Simulation summary

Calculations on NbRu2Ti (Fm-3m) with hybrid DFT (HSE06) yield a DOS near E_F (about ±0.2 eV) of 0.469 states/eV per atom and an average electron speed at the Fermi level of 4.581 10⁵ m/s.